1. cubic BP (F-43m), slip by 1/2[1-10] on (110): r²SCAN magnitude of the slip vector 3.208 Å
2. clean (100) surface of silicon with p(2×2) ordering of buckled dimers, C atom (bonded to H, O and 2 C) of intact adsorbed AlMe2(OiPr), at a coverage of 0.85/nm²: PBEsol ΔSCF on r²SCAN+rVV10 geometries (remark: not checked against measurements; at best metastable, as a reacted form is lower; less sure, as electrons probably drifted into a level that the hole pulls down) ΔEB(C 1s) relative to C bound to H, O and 2 C in the free Me2Al(OiPr) molecule -0.19 eV
3. hydrogenated amorphous silicon carbonitride (SiCN:H) with 39% H (modelled as Si36N22C28H54), one CO2 molecule, at one cell's bottleneck, centred 1.9 Å from the nearest atom of the undisturbed glass, closest contact C to H 2.02 Å: r²SCAN+rVV10 (remark: not checked against measurements; the glass is a bond-switching model; for the intact gas, which may also react with the glass) activation energy of permeability (peak of the lowest-barrier path across the glass, gas-phase reference) 0.13 eV, bottleneck energy of the easiest diffusion path through the glass, relative to the most stable site 0.50 eV, ΔZPE (permeation barrier) 0.03 eV
4. amorphous SiO2 with 4.1 OH per nm², reaction Ru(tmm)(CO)3 → Ru(tmm)(CO)2* + CO (Ru(tmm)(CO)3 = tricarbonyl(trimethylenemethane)ruthenium) at a full inhibitor layer of benzotriazole (bound by benzotriazole + OH* → C6H4N3* + H2O; 2.1 per nm²), 1.45 nm² cell, gas at 10 Pa: transition-state theory on optB88-vdW//r²SCAN+rVV10 (remark: not checked against measurements; an unconfirmed saddle; one patch of a glass that a learned potential made; the slab has a lower form; with estimated vibrations) log10 of the site-normalized net reaction rate in s⁻¹ at 150 °C, with competing channels neglected -16.5, log10 of the site-normalized net reaction rate in s⁻¹ at 250 °C, with competing channels neglected -13.7, log10 of the site-normalized net reaction rate in s⁻¹ at 350 °C, with competing channels neglected -11.7
5. α-TeO2 (P41212), interstitial Cu: r²SCAN with HSE06 band edges (remark: a lower state may be missing; such peaks were too low in GaN) emission peak energy for radiative electron capture in charge state +2 1.75 eV
6. an isolated pair of neutral Ni and Sn atoms, lowest electronic state found, relative to the separate atoms: scalar-relativistic r²SCAN (remark: not checked against measurements) interaction energy at a separation of 2.2 Å -2.384 eV
7. pair of neutral Si and P atoms in vacuum, different orbitals for different spins, lowest state found: scalar-relativistic PBE0 (remark: unlike r2SCAN's) net unpaired electron count at an internuclear distance of 0.3 Å 3
8. wz-AlN:Zn,Ti with 25% Zn and 25% Ti as percentages of all cation sites, σ = 0, Al24Zn12Ti12N48 SQS (one configuration), lowest path found for P reversal of 48 f.u., no constraint on the path: HSE06 on r²SCAN+rVV10 geometries theoretical band gap Eg (at the transition state) 2.3 eV
9. bare (-111) surface of monoclinic ZrO2, reaction Zr* + 4 Hhfac(g) → Zr vacancy holding 4 H + Zr(hfac)4(g) at a top Zr atom (originally bonded to 6 O), cell area 1.33 nm²: RPBE//r²SCAN+rVV10 (remark: r2SCAN+rVV10 missed its lab check on which materials etch) overall reaction energy per removed atom -1.37 eV
10. removal of one neutral chlorine atom from gaseous RhCl(CO)2⁻ to leave Rh(CO)2⁻: ωB97M-V//ωB97X-D3(BJ) (remark: not checked against measurements) D(0 K) 4.03 eV
11. clean (001)-oriented C54 TiSi2 surface, N atom (bonded to 2 C and Si, and to Ti of the surface) of intact adsorbed SiMe3(NMe2), at a coverage of 0.64/nm²: r²SCAN on r²SCAN+rVV10 geometries (remark: the thin slab distorts; the surface is metastable, as it has a lower form; a bond of the surface opens) net Bader charge of the nitrogen atom in the ground state -1.47 e, Bader charge on N in the core-hole state, including the charge of the hole -1.31 e, screening electrons gained by the adsorbate with the core hole (Bader count, which overstates charge transfer) 0.28
12. bare Cu(111), C atom (bonded to 2 H, O and C; one of 2 alike) of intact adsorbed ethylene glycol, coverage 1.14 per nm²: r²SCAN ΔSCF on r²SCAN+rVV10 geometries C 1s binding energy (referenced to the Fermi level, calibrated to one measured line) 286.15 eV
13. the gas-phase reaction Ti(C5Me5)Br3 → Ti(C5Me5)Br2 + Br: a collision-limit estimate on PBE0-D3(BJ) (remark: not checked against measurements; the functionals disagree widely) upper-bound log10 k(p→∞) at 200 °C, with k in s⁻¹ -15.3, upper-bound log10 k(p→∞) at 300 °C, with k in s⁻¹ -9.7, upper-bound log10 k(p→∞) at 400 °C, with k in s⁻¹ -5.8
14. amorphous Ga2O3 (a-Ga2O3), Ga atom (neighbours O at 1.85, 1.86 and 1.90 Å; nearest metal Ga at 2.87 Å; 1.68 Å from the defect) with the most spin in its sphere at an O vacancy (charge +1; the missing O was bonded to 3 Ga; nearest metals Ga at 1.7 Å, Ga at 2.0 Å, Ga at 2.3 Å, Ga at 3.1 Å and Ga at 3.6 Å): r²SCAN (remark: not checked against measurements; a learned potential made the glass; this method's Ga and In couplings were 30 to 70% too small in two measured radicals; the isotropic part lacks core polarization; this form is never the stable one in HSE06) A_iso(⁶⁹Ga) 1937 MHz, ⁶⁹Ga principal hyperfine coupling (smallest in magnitude) 1869 MHz, intermediate-magnitude principal value of the ⁶⁹Ga hyperfine tensor 1876 MHz, gallium-69 principal hyperfine parameter A of largest magnitude 2067 MHz
15. CH2OH* → HCHO* + H* on the Si-terminated tetragonal WSi2(112) surface: rev-vdW-DF2 (remark: not checked against measurements) ΔEr (each adsorbed species calculated separately) -0.70 eV
16. low-density amorphous InGaZnO4 (4.75 g/cm³), Zn atom (bonded to 4 O; 3.43 Å from the defect) at interstitial H (charge -1; as H on metal; nearest metals In at 1.8 Å, Ga at 2.7 Å, Zn at 2.8 Å, Ga at 3.1 Å and In at 3.3 Å): HSE06 on r²SCAN geometries (remark: such values missed their lab check; a learned potential made the glass; usually not the lowest form at this charge) ⁶⁷Zn quadrupole coupling C_Q (eQV_zz/h) -9.7 MHz
17. pair of neutral Al and Rh atoms in vacuum, different orbitals for different spins, lowest state found: scalar-relativistic PBE0 (remark: unlike r2SCAN's) net unpaired electron count at an internuclear distance of 0.45 Å 0.00, net unpaired electron count at an internuclear distance of 1 Å 0.00
18. perovskite polymorph of LaAlO3, epitaxial (001) film at +2% misfit strain, orthorhombic Imma: GGA-PBEsol (remark: not checked against measurements) total-energy difference (strained minus stress-free cell) 41.5 meV per formula unit, average in-plane stress (tensile positive) 6.3 GPa
19. gaseous Ru(PhEt)(dmbd), name: (2,3-dimethylbutadiene)(ethylbenzene)ruthenium: ωB97M-V//ωB97X-D3(BJ) (remark: the ion is at best metastable) C 2p contribution to the orbital occupied by the extra electron at the optimized anion geometry 76 %, Ru 4d contribution to the orbital occupied by the extra electron at the optimized anion geometry 13 %, fraction of the relaxed anion's excess-electron orbital outside the occupied free-atom shells 6 %, root-mean-square radius of the excess electron's orbital at the optimized anion geometry 2.3 Å
20. organosilicate glass (SiCOH) with one methyl group to each Si (modelled as Si22C22O33H66), one HF molecule, at one cell's bottleneck, centred 0.51 Å from the nearest atom of the undisturbed glass, closest contact H to O 1.57 Å: transition-state theory on r²SCAN+rVV10 (remark: not checked against measurements; the glass is a bond-switching model; may hold only below about 10^3 Pa; a lower path may be missing; uncertain by an order of magnitude or more; a real film may be far more permeable) log_10 of the 25 °C dilute-gas permeability through that cell, expressed in mol s⁻¹ m⁻¹ Pa⁻¹ -12.6
21. anatase TiO2 (I41/amd), Co migration by the interstitial mechanism, path: the lowest for long-range travel, charge +3: HSE (remark: a rival form or path lies close; not checked against measurements) ΔVm (> 0 if the migration barrier rises under compression) 1.2 Å^3
22. substitutional F at the O site in a-InGaZnO with In:Ga:Zn = 2:1:2: DD-PBE0 (remark: a learned potential made the glass; not checked against measurements) RMS deviation of the O vacancy filling reaction energy from its site average (source ½F2, q = +2 unfilled and +1 filled, electron chemical potential at the CBM) 0.52 eV
23. gallium zinc oxide (amorphous, 1 Ga per 2 Zn), O atom (of a hydroxyl; neighbours Zn at 1.89 Å (which has 4 O), Zn at 2.13 Å (6 O); H at 0.967 Å; 0.97 Å from the defect) at interstitial H (charge -1; as a hydroxyl; nearest metals Ga at 2.3 Å, Zn at 2.3 Å, Zn at 2.4 Å, Zn at 2.6 Å and Zn at 2.7 Å): r²SCAN (remark: such values missed their lab check; a learned potential made the glass; metals trap two of the electrons, and in HSE06 such forms are almost never as stable as charge +1; includes a lasting rearrangement of the glass) ¹⁷O NMR quadrupolar coupling parameter C_Q -6.08 MHz, asymmetry parameter of the nuclear quadrupole interaction 0.74
24. a-InGaZnO (In:Ga:Zn = 3:1:2), O atom (neighbours Ga at 1.83 Å (which has 5 O), In at 2.08 Å (4 O), In at 2.18 Å (6 O); 3.08 Å from the defect) at an O vacancy (charge +1; the missing O was bonded to 4 In; nearest metals In at 1.9 Å, In at 2.2 Å, In at 2.3 Å, In at 2.4 Å and Ga at 3.4 Å): HSE06 on r²SCAN geometries (remark: not checked against measurements; a learned potential made the glass; it may ionize in a larger cell) isotropic component of the ¹⁷O hyperfine tensor -37.8 MHz, ¹⁷O hyperfine tensor eigenvalue closest to zero -24.8 MHz, ¹⁷O hyperfine coupling Ayy (intermediate-magnitude principal value) -25.1 MHz, ¹⁷O hyperfine coupling Azz (largest-magnitude principal value) -63.5 MHz